With r2SCAN+rVV10, we obtain for C<sub>2</sub>H<sub>6</sub>Br<sub>5</sub>SeTa (No. 36) (remark: doubtful) an electron effective mass of 3.59 mₑ. With PBEsol, we obtain for MgCdZn<sub>4</sub>S<sub>2</sub>Se<sub>4</sub> (No. 1) an electron effective mass of 0.12 mₑ.